DFT results

Compound	Case	Theory	Remark	Binding energy (positive if bound) relative to interstitial H 4.1 Å into the amorphous SiO2 (Fermi level at mid-gap of amorphous InGaZnO4) [eV]
V_Si decorated with H near the a-SiO2/a-InGaZnO4 interface	in the amorphous SiO2, 1.8 Å away from interface 1	HSE	one site in one model; includes a wider rearrangement of the stack; not checked against measurements	2.06